Simulation summary

PBEsol on rescaled r2SCAN geometries predicts that a freestanding 1.76 nm (111) film of cubic elemental rhodium [Fm3̄m, No. 225] (8-monolayer film, J ∥ [101̄], 300 K) (remark: not checked against measurements; the relaxation wasn't fully converged; functionals differ widely on its moments) has a conductance per unit width in the ballistic limit (Fermi energy shifted by -0.2 eV) of 45.9 G₀/nm, a conductance per unit width in the ballistic limit (Fermi energy shifted by -0.1 eV) of 42.2 G₀/nm, a conductance per unit width in the ballistic limit (Fermi energy shifted by +0.1 eV) of 42.3 G₀/nm and a conductance per unit width in the ballistic limit (Fermi energy shifted by +0.2 eV) of 42.1 G₀/nm.
RPBE on rescaled r2SCAN geometries gives a free-standing 0.63 nm thick (110) film of RuAl [Pm-3m] (3 atomic layers, with 7.9 F atoms/nm² adsorbed in an ordered layer on the top face, 300 K, current along [001]) (remark: not checked against measurements) a conductance per unit width in the ballistic limit (Fermi energy shifted by -0.2 eV) of 11.2 G₀/nm, a conductance per unit width in the ballistic limit (Fermi energy shifted by -0.1 eV) of 9.35 G₀/nm, a conductance per unit width in the ballistic limit (Fermi energy shifted by +0.1 eV) of 6.86 G₀/nm and a conductance per unit width in the ballistic limit (Fermi energy shifted by +0.2 eV) of 7.12 G₀/nm.
PBEsol on rescaled r2SCAN geometries predicts that a freestanding 1.82 nm (111) film of cubic molybdenum [Im3̄m, No. 229] (20-monolayer film, J ∥ [101̄], 300 K) (remark: not checked against measurements) has a ballistic conductance divided by width (Gb/W) of 9.74 G₀/nm, a G_ballistic/A of 0.418 ×10¹⁵ S/m², a Sharvin conductance per unit area relative to the bulk value of 0.338 and a bulk-normalized conductivity (CRTA, same τ as bulk) of 0.143.
PBEsol + non-self-consistent spin-orbit coupling on rescaled r2SCAN geometries predicts that a freestanding 1.11 nm (111) film of cubic iridium [Fm3̄m, No. 225] (thickness: 5 atomic layers, top-side adsorbate: ordered N at 7.8 atoms/nm², temperature: 300 K, transport direction: [12̄1]) (remark: not checked against measurements) has a ballistic conductance divided by width (Gb/W) of 19.6 G₀/nm, a G_ballistic/A of 1.37 ×10¹⁵ S/m², a Sharvin conductance per unit area relative to the bulk value of 0.714, a bulk-normalized conductivity (CRTA, same τ as bulk) of 0.468 and a ballistic conductance normalized to the clean-film value in the same crystallographic direction of 0.799.